DFT results

gaseous GeMe(CF3), name: methyl(trifluoromethyl)germanium by r²SCAN-D4//ωB97X-D3(BJ) (remark: not checked against measurements) -> vertical ionization energy 9.16 eV, adiabatic ionisation energy 8.66 eV, vertical electron affinity (VEA) 1.38 eV, electron affinity E(optimized neutral) − E(optimized anion) 1.54 eV, anion vertical detachment energy 1.62 eV
isolated slab with 8 metal-atom layers built from bulk ferroelectric Pca21 Hf<sub>0.5</sub>Zr<sub>0.5</sub>O<sub>2</sub> in the (101) orientation, polar axis c, Hf and Zr in alternate planes, at -1.5% biaxial strain, with 1 × (OH⁻ added on the positive face and H⁺ added on the negative face) per 36 Å² cell by one-shot HSE06 on r²SCAN+rVV10 orbitals and geometries (remark: not checked against measurements; rough, as the bare film leaves this phase) -> formation energy per pair of surface charges from the clean film and H<sub>2</sub>O (negative when energetically favoured) -2.829 eV
substrate-free HfO<sub>2</sub> film 6 cation layers thick, cut parallel to the (-111) plane of the monoclinic P21/c crystal, bare, doped with 1 Al for Hf and 1 interstitial H per 44 Å² cell, dopants in the outermost cation layer by LDA on r²SCAN+rVV10 geometries (remark: not checked against measurements) -> Al doping energy ΔE with uptake of corundum Al2O3 and H<sub>2</sub>O and release of m-HfO<sub>2</sub> -0.268 eV per Al, Δ(E<sub>vac</sub>,near − E<sub>vac</sub>,far) on doping (faces near to and far from the dopants) -0.31 eV
rocksalt-structured AlN with substitutional Si (6.25% of cation sites) and charge-compensating cation vacancies (2.08% of cation sites), zero pressure, one Al<sub>44</sub>Si<sub>3</sub>N<sub>48</sub> SQS by PBEsol (remark: the same calculation in r2SCAN+rVV10 missed its lab check) -> energy relative to the wurtzite phase 205.9 meV per formula unit
methylated amorphous SiO<sub>2</sub> with 2.8 Si-CH<sub>3</sub>/nm² and 1.4 OH/nm² (model of SiOCH), tricarbonyl(trimethylenemethane)ruthenium adsorbed on a full inhibitor layer of bis(dimethylamino)dimethylsilane (bound by SiMe2(NMe2)2 + H* → SiC4H12N* + C2H7N; 0.7 per nm²), 1.45 nm² supercell by transition-state theory on rev-vdW-DF2//r²SCAN+rVV10 (remark: not checked against measurements; one patch of a glass that a learned potential made; the slab may have a lower form; with estimated vibrations) -> log10[k<sub>des</sub>,mol (s⁻¹)] at 150 °C 12.5
clean Ru(0001) surface, reaction Ru(EtCp)(dmpd) → C14H19Ru* + H* (by C-H scission; Ru(EtCp)(dmpd) = (2,4-dimethylpentadienyl)(ethylcyclopentadienyl)ruthenium) at a full inhibitor layer of acetic acid (bound by AcOH → C2H3O2* + ½ H2; 7.6 per nm²), less one molecule per cell,, 1.57 nm² supercell by optB88-vdW//r²SCAN+rVV10 (remark: not checked against measurements) -> saddle-point energy relative to the isolated reactants 1.11 eV, energy barrier with respect to the adsorbed state 1.83 eV, shift of the transition-state energy by the inhibitor, inhibited less uninhibited surface, each at its best site 2.16 eV
amorphous InGaZnO<sub>4</sub> cooled from the melt at 3 K/ps, Zn atom (bonded to 5 O at 1.89 to 2.33 Å), no defects, quench #1 by HSE06 on r²SCAN geometries (remark: such values missed their lab check; a learned potential made the glass; the sign means little, as η is near 1) -> C_Q(⁶⁷Zn) -28.7 MHz
vacant N site at the (10-10)-oriented 180° domain wall in w-GaN, zigzag IDB*, defect charge +3 e, 1 defect/99 Å² of domain wall by r²SCAN on r²SCAN+rVV10 geometries (remark: not checked against measurements; uncorrected for its images' field, which can attract the wall) -> domain-wall binding energy of the defect (positive = bound) 0.459 eV, energy difference between the two domains (absolute value) 0.000 eV
Al<sub>3</sub>Ti (I4/mmm), unsupported nanowire of diameter 0.61 nm with its axis along [001], made, D022 structure, 16 atoms per repeat, as Al12Ti4 by RPBE on rescaled r²SCAN geometries (remark: this method missed its lab check on elements' work functions; partly reconstructed from the ideal cut) -> electron work function 4.13 eV
reaction Ni(iPr-dad)2* → Ni(CH3CH(CH3)NCHCHNC(CH3)CH3)(iPr-dad)* + H* on Al/Ni-terminated NiAl(110), iPr-dad: 1,4-diisopropyl-1,4-diazabutadiene by harmonic transition-state theory on optB88-vdW//rev-vdW-DF2 (remark: the same calculation in rev-vdW-DF2 missed its lab check on barriers) -> log10(k<sub>f</sub>/s⁻¹) at 200 °C 6.9, log10(k<sub>f</sub>/s⁻¹) at 300 °C 7.8, log10(k<sub>f</sub>/s⁻¹) at 400 °C 8.5, log10 of the reverse reaction rate per site in s⁻¹ at unit coverages and 300 °C -0.1, log10 of the reaction probability per gas-surface collision at 300 °C 0.0
Cu<sub>3</sub>Al (Pmmn), Cu_Al–V_Al defect complex, a < b setting by r2SCAN (remark: not checked against measurements; its lowest form is Cu vacancy plus 2 × Cu on Al's site) -> a-axis migration volume 2.5 Å³, ν<sub>0</sub> (Vineyard), a-axis hop 5.6 THz, magnitude of the imaginary frequency at the saddle point for migration along a 2.5 THz
hydroxylated anatase TiO<sub>2</sub>(001) at a terminal OH coverage of 4.7 nm⁻², surface O atom (bonded to H and Ti; accepting an H bond from O, donating an H bond to O; 0.1 Å below the surface's top heavy atom; O-Ti 1.84 Å; one of 3 alike) by r²SCAN+rVV10 (remark: the real surface's full reconstruction is left out) -> O–H bond length 0.97 Å, hydrogen-bond distance from the donated H to the O acceptor 2.25 Å, H-to-acceptor distance in the hydrogen bond received from oxygen 1.60 Å
In-Ga-Zn oxide (amorphous, 1:3:2 metal atomic ratio), Zn atom (bonded to 4 O; to 5 O without the defect; 2.74 Å from the defect) at an O vacancy (charge 0; the missing O was bonded to 1 In, 1 Ga and 2 Zn; nearest metals Ga at 1.4 Å, Zn at 1.4 Å, In at 2.5 Å, Zn at 2.7 Å and Zn at 3.4 Å) by HSE06 on r²SCAN geometries (remark: such values missed their lab check; a learned potential made the glass) -> C_Q(⁶⁷Zn) 27.7 MHz
isolated slab with 8 metal-atom layers built from bulk ferroelectric Pca21 HfO<sub>2</sub> in the (011) orientation, polar along c, both faces bare and identified by their as-cleaved polarity by r²SCAN+rVV10 (remark: not checked against measurements; the film left that phase as it relaxed, and what it became depends on the search) -> surface excess energy per unit area relative to the parent crystal, averaged over both sides 1.796 J/m², energy difference E − E<sub>m</sub> (m: bulk monoclinic P21/c phase) 565.3 meV per cation, ΔE<sub>vac</sub> (P+ surface minus P− surface) 0.00 eV
an isolated pair of neutral Ti and Rb atoms, lowest electronic state found, spin-unrestricted by scalar-relativistic LDA (remark: unlike r2SCAN's) -> net unpaired electron count at an internuclear distance of 0.8 Å 1
gas-phase reaction Hf(MeCp)(OiPr)3 → Hf(MeCp)(OH)(OiPr)2 + propene by r²SCAN-D4//PBE0-D3(BJ) (remark: not checked against measurements) -> reaction enthalpy change, ΔH<sub>rxn</sub> (298 K) 73.8 kJ/mol
surface La vacancy on La-terminated Al<sub>2</sub>La(111) (C15 structure), unreconstructed by PBEsol (remark: not checked against measurements; another, rearranged cut of this plane is lower; this ideal face wouldn't be stable in equilibrium) -> E<sub>f</sub>,eff (300 °C, stoichiometric bulk reference) 0.16 eV
Pd<sub>5</sub>AgP (P4/mmm), r2SCAN-relaxed structure by r²SCAN + SOC -> average Fermi velocity 6.40 ×10⁵ m/s
Ni<sub>2</sub>Si (Pnma), carbon at an interstitial site (C<sub>i</sub>), most favorable position, C surrounded by 2 Si and 4 Ni atoms, supplied by CH<sub>4</sub> decomposition with H<sub>2</sub> evolution by RPBE on rescaled r²SCAN geometries (remark: not checked against measurements) -> heat of solution without zero-point correction 4.06 eV, ΔE<sub>sol</sub> (with r2SCAN ZPE correction) 3.53 eV
gas-phase reaction ZnMe(Me-amd) → ZnMe + Me-amd, Me-amd: N,N'-dimethylacetamidinato by r²SCAN-D4//PBE0-D3(BJ) (remark: not checked against measurements) -> ΔH<sub>diss</sub>(298 K) of the bond 334.5 kJ/mol
gas-phase dissociative ionization e⁻ + Si(OMe)4 → Si(OMe)3⁺ + OCH3 + 2 e⁻ by ωB97M-V//ωB97X-D3(BJ) (remark: not checked against measurements) -> E<sub>th</sub> (thermochemical, 0 K) 11.30 eV
freestanding (100)-oriented antipolar Pbca ZrO<sub>2</sub> thin film with a thickness of 2 cation layers, Miller indices referred to a 10.1 × 5.3 × 5.1 Å cell, clean surface by r²SCAN+rVV10 (remark: not checked against measurements; the k-mesh can miss a band edge) -> IP (average of both sides) 7.47 eV, E<sub>ea</sub> averaged over the two sides 3.31 eV, calculated band gap (counting any surface states) 4.16 eV
gas-phase reaction ZrCp(NMe2)3 → ZrCpH(NMe2)2 + MeN=CH2 by ωB97M-V//PBE0-D3(BJ) (remark: not checked against measurements) -> reaction enthalpy change, ΔH<sub>rxn</sub> (298 K) 176.2 kJ/mol, ΔG<sub>r</sub> at 298 K and 1 bar 126 kJ/mol, ΔG<sub>r</sub> at 500 K and 1 bar 89 kJ/mol, ΔG<sub>r</sub> at 700 K and 1 bar 53 kJ/mol
gas-phase dissociation Ta(NtBu)(OH)2⁺ → Ta(OH)2 + NtBu⁺ (rearranged) by ωB97M-V//ωB97X-D3(BJ) (remark: not checked against measurements; a ground state's spin is unsure) -> 0 K dissociation energy 4.62 eV
NH<sub>2</sub>/NH-terminated β-Si<sub>3</sub>N<sub>4</sub>(0001) (6.0 NH<sub>2</sub> nm⁻², 6.0 NH nm⁻²), reaction N-H* + SiMe3(NEt2) → N-SiMe3* + HNEt2 (first ligand exchange), 1.50 nm² surface cell by ωB97M-V//r²SCAN+rVV10 with a CCSD(T) cluster correction (remark: r2SCAN+rVV10 missed its lab check on barriers; a higher saddle may lie on the way) -> activation energy with respect to the adsorbed reactant 1.85 eV, energy of the transition state above the separated reactants 1.17 eV
In-Ga-Zn oxide (amorphous, 3:1:2 metal atomic ratio), O atom (bonded to 1 In, 1 Ga and 1 Zn; 3.69 Å from the defect) at an O vacancy (charge 0; the missing O was bonded to 3 In; nearest metals In at 1.3 Å, In at 1.9 Å, In at 2.6 Å, In at 3.6 Å and Zn at 3.8 Å) by HSE06 on r²SCAN geometries (remark: such values missed their lab check; a learned potential made the glass) -> ¹⁷O quadrupolar coupling constant C_Q -4.75 MHz
wurtzite AlN with 25% Sc on the cation sublattice, (0001) film, ε<sub>xx</sub> = ε<sub>yy</sub> = +3%, single SQS cell (Al<sub>36</sub>Sc<sub>12</sub>N<sub>48</sub>) by r²SCAN+rVV10 -> mean Al charge state from Bader partitioning, positive for electron loss 2.49 e, mean Sc charge state from Bader partitioning, positive for electron loss 1.90 e, mean N charge state from Bader partitioning, positive for electron loss -2.34 e
GaAs, lithium replacing gallium (Li<sub>Ga</sub>), defect charge of -2 by PBEsol (remark: from a small supercell, whose images affect the defect strongly) -> onsite force constant Φ<sub>ii</sub> of the lithium atom along any direction 4.7 eV/Å²
p(2×1)-O/Mo(110) (0.5 ML, threefold hollow), C atom (bonded to H and 2 C, and to Mo of the surface) of intact adsorbed (benzene)(1,3-cyclohexadiene)ruthenium, adsorbed at a surface density of 0.89 × 10¹⁴ per cm² by r²SCAN on r²SCAN+rVV10 geometries (remark: partly dissociated, with a bond stretched by over 18%; at best metastable, as a reacted form is lower) -> Q<sub>Bader</sub> of C (ground state) -0.22 e, final-state Bader charge of C, including the core-hole charge -1.22 e, increase in the adsorbate's Bader electron population with the core hole (an overestimate of the charge transfer) 0.84
the first transition state in the aqueous cleavage of the Si-N bond of Si(NH2)(OH)2-N(SiH3)2 (a cluster model of silicon nitride) by H3PO4, 3 further explicit waters, etchant at 1 mol/L, associative path; at this point: Si-O forms by B3LYP-D4/C-PCM -> distance between the central Si and the leaving N 1.710 Å, unsigned wavenumber of the imaginary mode 70 cm⁻¹, d(Si–O) of the forming bond 2.484 Å, entering group–reaction centre–leaving group angle 85 °
aqueous cleavage of the Si-H bond of Si(BH3⁻)(SiH3)(OH)-H (a cluster model of silicon with boron) by water, microsolvated by 3 additional waters, in pure water, direct adduct-free channel by ωB97M-V/C-PCM//B3LYP-D4 (remark: this method missed its lab check) -> Gibbs energy change ΔG for forming the prereaction complex from the separated reactants at 25 °C 18.7 kJ/mol, Gibbs energy of the activated complex minus that of the isolated reactants at 25 °C (Si–O formation and Si–H rupture with 3-fold hydrogen transfer) 152.9 kJ/mol, free energy of the product complex with respect to the isolated reactants at 25 °C -63.4 kJ/mol
monolayer GeS in the SnS structure, at +4% strain along the zigzag axis with the other axis held, uniform polarization reversal at fixed lattice, at the transition state by r²SCAN+rVV10 (remark: not checked against measurements) -> minimum bond length d(Ge–S) for Ge in 5-fold coordination 2.32 Å, longest Ge–S bond length (5-fold coordinated Ge) 3.44 Å